DFT results

Within r2SCAN, ZrWO₄ (Pmn2₁) is found to have a magnetic moment of 0.0 μB/atom.

Th2SbON (P3m1) was studied in r2SCAN+rVV10, where its magnetic moment equals 0.0 μB/atom.